oxygen interstitial near the heterointerface of an amorphous La2O3 film on amorphous SiO2, 2.0 Å into the amorphous SiO2 from interface 1, bonded to 1 La + 1 O + 1 Si at charge 0, bonded to 2 Si at charge -2 by TASK (remark: one site in one model; one charge is only metastable; includes a wider rearrangement of the stack; the defect moves or rebonds away from this site; its depth differs with its charge; the same calculation in HSE06 missed its lab check) → (-1/-2) charge transition level above the a-La2O3 VBM -1.09 eV
an O vacancy near the interface of amorphous La2O3 on amorphous HfO2, 5.7 Å into the amorphous La2O3 from interface 1, at a site bonded to 4 La by HISS (remark: one site in one model; a metastable level in HSE06; the glass itself may hold the carrier; not converged with the cell's size; the same calculation in HSE06 missed its lab check) → (0/-1) charge transition level above the a-La2O3 VBM 4.56 eV